| compound | case | theory | remark | Co 2p3/2 BE (vs. EF, one-point calibration to experiment) [eV] |
|---|---|---|---|---|
| pristine cobalt (0001) substrate | surface Co atom (bonded to 9 Co, and to Si and I of the adsorbate; 0.1 Å above the adsorbate-free surface's top heavy atom; one of 2 alike) beside reacted SiI4 (split into Si (on Co) and 4 × I (on Co)), θ = 1.19 nm⁻² | RPBE ΔSCF on r²SCAN+rVV10 geometries | its lab check passed, but had no case like this; its calibration, in a metal, may not carry over; other products may be lower; about the mean of a spin-split line | 778.13 |